First-principles data

N substituting for Ge (site 13 of 14) in SnGe14Si (P3m1) (7.14% N) was studied in DFT-r2SCAN, where its unit-cell edge length a equals 4.007 Å, its unit-cell edge length c equals 25.74 Å, its mean distance between the dopant and its 4 nearest neighbours equals 2.238 Å and its volumetric strain based on volume per atom equals -4.166 %. Within r²SCAN+D3(BJ), a sheet of Hf3Se4Te2 (C2/m) (1 layer) is found to have a cleaving energy of 0.3 J/m^2. Neutral interstitial F in monoclinic SrTiF5 (C2/c) (simulation box of 28 atoms) was studied in DFT-PBEsol, where its net μ_spin per cell equals 3 μ_B and its largest local magnetic moment (spin contribution) equals 0.709 μ_B. Substitutional Pb on the Ga site in orthorhombic TiNbGaAl (Pmmm) (1 of 8 replaced) was studied in DFT-r2SCAN, where its N(E) within ~0.4 eV of E_F equals 0.518 states/eV per atom. A neutral Cd vacancy defect (site 5 of 5) in rhombohedral Cd5Zn2S4Se3 (R3m) (supercell size: 42 atoms, reference: pure elements) was studied in PET-OMat-S+D3(BJ) (machine-learned potential), where its ΔE_f equals 2.5 eV. Within DFT-PBEsol, neutral As on the Nb site in tetragonal BaNbAs (P4/nmm) (simulation box of 24 atoms) is found to have a N(E) within ~0.4 eV of E_F of 0.565 states/eV per atom. Within HSE03+SOC, the (11-20) surface of Y2CF2 (P-3m1) (10.9 Å film) (remark: doubtful: it includes the strain energy of another functional's geometry) is found to have a specific surface energy of 1.5 J/m^2. Within SOGGA, Ti substituting for Mn in L12 MnPt3 (Pm-3m) (1 in 8) is found to have a spin polarization P close to the Fermi level of 34.46 %, a net μ_spin per cell of 29.38 μ_B and a largest local magnetic moment (spin contribution) of 3.685 μ_B. Within DFT-HSE06, orthorhombic IrGa2O6 (Pnnm) (remark: doubtful: it includes the strain energy of another functional's geometry) is found to have a ΔH_f of -1.1 eV atom⁻¹. A two-dimensional crystal of rhombohedral MgPSe3 (R-3) (N = 3 layers) was studied in r²SCAN+D3(BJ), where its electron affinity equals 3.8 eV. The (110) face of tetragonal YScN2 (I41/amd) (16.6-Å-thick slab) was studied in HSEsol, where its calculated lowest direct bandgap equals 1.536 eV. Within DFT-PBEsol, the (110) surface of TiW2 (I4/mmm) (11.1 Å film) is found to have a calculated E_gap of 0.0 eV. The (11-20) face of trigonal Mg2NiO3 (P-3m1) (4.5-Å-thick slab) was studied in HISS (remark: doubtful: the run may have ended in a false, metastable or unconverged electronic or spin state), where its calculated E_gap equals 1.0 eV. Mg2ZnS2Te (Cmc21) was studied in PET-MAD-S 1.6+D3(BJ) (machine-learned potential), where its volume equals 24 Å³ per atom. Within DFT-r2SCAN, neutral Cu on the Cd site in stannite Cu2CdGeS4 (supercell size: 32 atoms, reference: pure elements) is found to have a ΔE_f of 1.0 eV. Within HSEsol, the (11-20) face of rhombohedral CdInSbS (R3m) (8.8-Å-thick slab) (remark: doubtful: it includes the strain energy of another functional's geometry) is found to have a specific surface energy of 0.3 J/m^2. Within DFT-HSE06, the (101) face of tetragonal Ti5AlPb2 (I4/mcm) (11.6-Å-thick slab) is found to have a calculated E_gap of 0.0 eV. cubic ZrNH (F-43m) was studied in DFT (LDA), where its calculated widest gap in the density of states around E_F equals 1.618 eV and its calculated highest occupied to lowest unoccupied eigenvalue gap equals 1.618 eV. A neutral As vacancy defect (next to 6 Rh and 3 Ti) in trigonal TiRhAs (P31m) (simulation box of 27 atoms) was studied in rev-vdW-DF2, where its N(E) within ~0.4 eV of E_F equals 0.780 states/eV per atom. Within DFT-HSE06, substitutional Mn on the Sc site (12-fold site) in hexagonal Sc6MoAs2 (P-62m) (1 of 18 replaced) is found to have a N(E) within ~0.4 eV of E_F of 0.361 states/eV per atom, a spin polarization P close to the Fermi level of -4.93 %, a net μ_spin per cell of 4.587 μ_B and a largest local magnetic moment (spin contribution) of 4.347 μ_B. The (010) face of orthorhombic CaRhZn (Pnma) (4.4-Å-thick slab) was studied in DFT-r2SCAN, where its N(E) within ~0.2 eV of E_F equals 0.413 states/eV per atom. Within DFT-PBEsol, a neutral C vacancy in Zr3AlCN (P-3m1) (36-atom cell) is found to have a N(E) within ~0.4 eV of E_F of 0.458 states/eV per atom. Within r²SCAN+D3(BJ), TaMoS2Se2 (P2/m) is found to have a unit-cell edge length a of 5.763 Å, a unit cell dimension b of 3.322 Å, a unit-cell edge length c of 12.54 Å, a density of 6.901 g/cm^3, an average distance from each atom to its closest neighbor of 2.465 Å and a ∠(a, c) of the conventional cell of 90.09 deg. Within DFT-HSE06, tetragonal Cr2Mn3Al (P4/mmm) is found to have a calculated E_gap of 0.0 eV. Within HISS, neutral Ir on the vanadium site in tetragonal VIr6Rh (P4/mmm) (simulation box of 32 atoms) is found to have a N(E) within ~0.4 eV of E_F of 0.664 states/eV per atom. Neutral interstitial Cd in trigonal Cd2OS (P3m1) (supercell size: 36 atoms, reference: pure elements) was studied in DFT-HSE06 (remark: doubtful: it includes the strain energy of another functional's geometry), where its ΔE_f equals 1.7 eV. Within DFT-r2SCAN, the (11-20) surface of PtBi2Se (R-3m) (5.9 Å film) is found to have an average distance from each atom to its closest neighbor of 2.785 Å, a vertical distance between the film's topmost and bottommost nuclei of 4.404 Å and a minimum atomic pair distance r_min of 2.714 Å. Hf4Mn2Fe3Co3 (P-1) was studied in MACE-MPA-0 (machine-learned potential), where its Voigt–Reuss–Hill shear modulus equals 66.26 GPa, its isotropic Young's modulus in the Voigt–Reuss–Hill (VRH) scheme equals 174.9 GPa, its highest Γ-point phonon frequency of the simulation cell equals 296.7 cm^-1, its Hf2MnCo3–Hf2MnFe3 mixing energy (R-3m endmembers as reference) equals 6.510 meV/atom, its isotropic Poisson ratio (VRH) equals 0.320 and its speed of sound (longitudinal, polycrystalline) equals 4.664 km s⁻¹. Within r²SCAN+SOC, the (110) surface of BaCaZn (P4/nmm) (10.9 Å film) is found to have a work function Φ of 2.5 eV. Within MACE-MPA-0 (machine-learned potential), neutral S on the Se site in orthorhombic Mo3ReS6Se2 (Pmm2) (supercell size: 24 atoms, reference: pure elements) (remark: doubtful: it includes the strain energy of another functional's geometry) is found to have a ΔE_f of -0.7 eV. Within G0W0+BSE, a two-dimensional crystal of rhombohedral MgTe (R-3m) (1L) is found to have a lowest direct exciton binding energy of 0.838 eV. Within r²SCAN+SOC, substitutional Cu on the Mg site (14-fold site) in tetragonal Mg2Au4AgZn (P4/mmm) (1 of 8 replaced) (remark: doubtful: it includes the strain energy of another functional's geometry) is found to have a substitutional energy of 1.5 eV.